Fe3OF5 (space group Pmn21) by r2SCAN+U => average atomic basin volume of iron from Bader analysis 9.0 Å3, average atomic basin volume of oxygen from Bader analysis 13.8 Å3, average atomic basin volume of fluorine from Bader analysis 13.1 Å3